According to rSCAN, KScHfSnO6 in Pm (remark: doubtful: it includes the strain energy of another functional's geometry) has an energy of mixing from KScSn2O6 and KScHf2O6 in the Pmm2 structure of -3.050 meV/atom.